Simulation summary

tetragonal MgRu$_3$Ta$_8$ (P4/mmm, No. 123) by MACE-MPA-0 (machine-learned potential) -> stiffness matrix element C44 84.86 GPa, ν$_{VRH}$ 0.361
RbIBr2 (R-3m) by DFT (PBEsol) -> stiffness matrix element C44 0.03 GPa
tetragonal PtRh$_5$Co$_2$ (I4/mmm, No. 139) by PET-OMat-S (machine-learned potential) -> stiffness matrix element C44 161.1 GPa, ν$_{VRH}$ 0.247, longitudinal acoustic velocity (polycrystalline average) 5.351 km/s, transverse sound velocity v$_t$ of the polycrystalline aggregate 3.103 km/s, θ$_D$^el 429.6 K
tetragonal Co$_4$HfGe$_3$ (I4/mmm, No. 139) by PET-OMat-S (machine-learned potential) -> stiffness matrix element C44 46.16 GPa, ν$_{VRH}$ 0.372, longitudinal acoustic velocity (polycrystalline average) 4.724 km/s, transverse sound velocity v$_t$ of the polycrystalline aggregate 2.132 km/s, θ$_D$^el 304.3 K